DFT results

## Al3AuRu2 (P4/mmm, #123)
SevenNet-0 (machine-learned potential) results
shear modulus (Hill average): 35.69 GPa
Young's modulus (Hill average): 98.42 GPa
elastic constant C11: 230.3 GPa
elastic constant C12: 118.0 GPa
elastic constant C13: 106.2 GPa
elastic constant C33: 143.1 GPa

## Pd2Ta (Immm, #71), (100) face, film thickness 4.3 Å
rev-vdW-DF2 results
density of states within about 0.2 eV of the Fermi level: 0.968 states/eV per atom

## TiRuBi2O8 (Amm2)
DFT-r2SCAN results
mean distance from Ti to its 6 nearest neighbours: 1.951 Å

## AlNiRuNb (I-4m2, #119), V_Al^{0}, supercell of 32 atoms
DFT-r2SCAN results
density of states within about 0.4 eV of the Fermi level: 0.593 states/eV per atom

## Zr2NbTi3Ge2Si (Amm2)
DFT-PBEsol results
density of states within about 0.4 eV of the Fermi level: 0.503 states/eV per atom
energy of mixing from Zr3Ti3Ge2Si and Nb3Ti3Ge2Si in the P-62m structure: -9.252 meV/atom

## HfSe2 (R-3m), sheet, 2 layers
DFT (LDA) results
cleavage energy: 0.17 J/m²

## TiCu2AgS4 (I-42m, #121), Sb_S, 1 in every 16 substituted
DFT-PBEsol results
substitution energy: 1.29 eV

## Al3Ga3N5P (Pm, #6), V_N^{0} (site 4 of 5), 24-atom supercell, referenced to the pure elements
DFT-HSE06 results
remark: doubtful: it includes the strain energy of another functional's geometry
formation energy: 3.48 eV

## Sr2Cu2CoO2S2 (I4/mmm), (100) surface, 7.6 Å film
DFT-HSE06 results
net magnetic moment: 0.33 μB per atom

## MnLiNaI3Br (P1, #1)
DFT-r2SCAN results
longitudinal speed of sound in a polycrystal: 1.781 km/s
transverse speed of sound in a polycrystal: 0.828 km/s
elastic Debye temperature: 81.87 K

## Al3Ni4Hf (P4/mmm, #123), Al_Hf^{0}, supercell of 32 atoms
HISS results
density of states within about 0.4 eV of the Fermi level: 0.331 states/eV per atom

## CdLiCsO2 (P-1, #2), (010) face, film thickness 22.5 Å
SCAN+rVV10 results
electron affinity: 2.11 eV